Computed values

- TiCo6Si6 (P6/mmm), (10-11) surface, 7.3 Å film: MACE-MPA-0 (machine-learned potential) surface energy γ 2.05 J m-2